Computed values

ilmenite-type NiMnO<sub>3</sub> [R-3], temperature: 300 / Boltzmann equation in r2SCAN+U / mean width of the phonons, as a share of their frequency, at 300 K by the Boltzmann equation in r2SCAN+U: 0.80 % / share of the lattice thermal conductivity that is tunnelling between modes at 300 K by the Boltzmann equation in r2SCAN+U: 1.00 %
monoclinic CuHg<sub>3</sub>O<sub>4</sub> [C2/c], temperature: 300 / Boltzmann equation in r2SCAN+U / mean width of the phonons, as a share of their frequency, at 300 K by the Boltzmann equation in r2SCAN+U: 3.20 % / share of the lattice thermal conductivity that is tunnelling between modes at 300 K by the Boltzmann equation in r2SCAN+U: 14.00 %
Zn2Ni2PdPtO8 [P2221], temperature: 300, grain: 50 / Boltzmann equation in r2SCAN+U / mean width of the phonons, as a share of their frequency, at 300 K by the Boltzmann equation in r2SCAN+U: 0.76 % / share of the lattice thermal conductivity that is tunnelling between modes at 300 K by the Boltzmann equation in r2SCAN+U: 0.92 %
cubic ZnMnIn<sub>4</sub>O<sub>8</sub> [F-43m], temperature: 300, grain: 50 / Boltzmann equation in r2SCAN+U / mean width of the phonons, as a share of their frequency, at 300 K by the Boltzmann equation in r2SCAN+U: 1.50 % / share of the lattice thermal conductivity that is tunnelling between modes at 300 K by the Boltzmann equation in r2SCAN+U: 2.65 %
triclinic NiGe<sub>2</sub>SiO<sub>7</sub> [P1], temperature: 300 / Boltzmann equation in r2SCAN+U / mean width of the phonons, as a share of their frequency, at 300 K by the Boltzmann equation in r2SCAN+U: 1.18 % / share of the lattice thermal conductivity that is tunnelling between modes at 300 K by the Boltzmann equation in r2SCAN+U: 2.03 %
rhombohedral iron tetrafluoride (FeF<sub>4</sub>) [R-3c], temperature: 300 / Boltzmann equation in r2SCAN+U / mean width of the phonons, as a share of their frequency, at 300 K by the Boltzmann equation in r2SCAN+U: 4.49 % / share of the lattice thermal conductivity that is tunnelling between modes at 300 K by the Boltzmann equation in r2SCAN+U: 25.32 %
Ba3CdCo2O6 [C2], temperature: 300 / Boltzmann equation in r2SCAN+U / mean width of the phonons, as a share of their frequency, at 300 K by the Boltzmann equation in r2SCAN+U: 4.00 % / share of the lattice thermal conductivity that is tunnelling between modes at 300 K by the Boltzmann equation in r2SCAN+U: 16.00 %
cubic manganese orthosilicate (Mn<sub>2</sub>SiO<sub>4</sub>) [Fd-3m], temperature: 300 / Boltzmann equation in r2SCAN+U / mean width of the phonons, as a share of their frequency, at 300 K by the Boltzmann equation in r2SCAN+U: 2.28 % / share of the lattice thermal conductivity that is tunnelling between modes at 300 K by the Boltzmann equation in r2SCAN+U: 7.39 %
triclinic NiTiGe<sub>2</sub>O<sub>7</sub> [P1], temperature: 300 / Boltzmann equation in r2SCAN+U / mean width of the phonons, as a share of their frequency, at 300 K by the Boltzmann equation in r2SCAN+U: 2.00 % / share of the lattice thermal conductivity that is tunnelling between modes at 300 K by the Boltzmann equation in r2SCAN+U: 7.00 %
cubic Ni<sub>6</sub>PtO<sub>8</sub> [Fm-3m], temperature: 300 / Boltzmann equation in r2SCAN+U / mean width of the phonons, as a share of their frequency, at 300 K by the Boltzmann equation in r2SCAN+U: 1.93 % / share of the lattice thermal conductivity that is tunnelling between modes at 300 K by the Boltzmann equation in r2SCAN+U: 2.42 %
trigonal MnZr<sub>2</sub>Cl<sub>6</sub> [P-3m1], temperature: 300 / Boltzmann equation in r2SCAN+U+rVV10 / mean width of the phonons, as a share of their frequency, at 300 K by the Boltzmann equation in r2SCAN+U: 1.40 % / share of the lattice thermal conductivity that is tunnelling between modes at 300 K by the Boltzmann equation in r2SCAN+U: 1.00 %
cubic Mg<sub>3</sub>NiO<sub>4</sub> [Pm-3m], temperature: 300 / Boltzmann equation in r2SCAN+U / mean width of the phonons, as a share of their frequency, at 300 K by the Boltzmann equation in r2SCAN+U: 0.90 % / share of the lattice thermal conductivity that is tunnelling between modes at 300 K by the Boltzmann equation in r2SCAN+U: 2.00 %
rhombohedral molybdenum(III) oxide (Mo<sub>2</sub>O<sub>3</sub>) [R-3c], temperature: 300 / Boltzmann equation in r2SCAN+U / mean width of the phonons, as a share of their frequency, at 300 K by the Boltzmann equation in r2SCAN+U: 0.81 % / share of the lattice thermal conductivity that is tunnelling between modes at 300 K by the Boltzmann equation in r2SCAN+U: 0.77 %
NiSi(BO3)2 [R-3], temperature: 300 / Boltzmann equation in r2SCAN+U / mean width of the phonons, as a share of their frequency, at 300 K by the Boltzmann equation in r2SCAN+U: 0.75 % / share of the lattice thermal conductivity that is tunnelling between modes at 300 K by the Boltzmann equation in r2SCAN+U: 1.28 %
Mg3MnO4 [Pm-3m], temperature: 300 / Boltzmann equation in r2SCAN+U / mean width of the phonons, as a share of their frequency, at 300 K by the Boltzmann equation in r2SCAN+U: 1.37 % / share of the lattice thermal conductivity that is tunnelling between modes at 300 K by the Boltzmann equation in r2SCAN+U: 2.22 %
monoclinic MnV<sub>5</sub>Cl<sub>12</sub> [C2/m] / Boltzmann equation in r2SCAN+U+rVV10 / mean width of the phonons, as a share of their frequency, at 300 K by the Boltzmann equation in r2SCAN+U: 1.10 %
monoclinic Mo<sub>2</sub>Si<sub>2</sub>O<sub>7</sub> [C2/m], temperature: 300 / Boltzmann equation in r2SCAN+U / mean width of the phonons, as a share of their frequency, at 300 K by the Boltzmann equation in r2SCAN+U: 1.35 % / share of the lattice thermal conductivity that is tunnelling between modes at 300 K by the Boltzmann equation in r2SCAN+U: 1.82 %
orthorhombic Mg<sub>3</sub>VO<sub>4</sub> [Cmmm], temperature: 300, grain: 20 / Boltzmann equation in r2SCAN+U / mean width of the phonons, as a share of their frequency, at 300 K by the Boltzmann equation in r2SCAN+U: 0.67 % / share of the lattice thermal conductivity that is tunnelling between modes at 300 K by the Boltzmann equation in r2SCAN+U: 1.39 %
RhWO4 [Cmmm], temperature: 300 / Boltzmann equation in r2SCAN+U / mean width of the phonons, as a share of their frequency, at 300 K by the Boltzmann equation in r2SCAN+U: 0.91 % / share of the lattice thermal conductivity that is tunnelling between modes at 300 K by the Boltzmann equation in r2SCAN+U: 0.38 %
tetragonal TiTaO<sub>4</sub> [P-42<sub>1</sub>m], temperature: 300 / Boltzmann equation in r2SCAN+U / mean width of the phonons, as a share of their frequency, at 300 K by the Boltzmann equation in r2SCAN+U: 1.85 % / share of the lattice thermal conductivity that is tunnelling between modes at 300 K by the Boltzmann equation in r2SCAN+U: 4.06 %
orthorhombic CuTcO<sub>4</sub> [Cmcm], temperature: 300 / Boltzmann equation in r2SCAN+U / mean width of the phonons, as a share of their frequency, at 300 K by the Boltzmann equation in r2SCAN+U: 8.29 %
rhombohedral NiMnF<sub>6</sub> [R-3], temperature: 300 / Boltzmann equation in r2SCAN+U / mean width of the phonons, as a share of their frequency, at 300 K by the Boltzmann equation in r2SCAN+U: 1.84 % / share of the lattice thermal conductivity that is tunnelling between modes at 300 K by the Boltzmann equation in r2SCAN+U: 2.91 %
K4Cu3O2(BO3) [Pnma], temperature: 300 / Boltzmann equation in r2SCAN+U / mean width of the phonons, as a share of their frequency, at 300 K by the Boltzmann equation in r2SCAN+U: 6.50 % / share of the lattice thermal conductivity that is tunnelling between modes at 300 K by the Boltzmann equation in r2SCAN+U: 42.93 %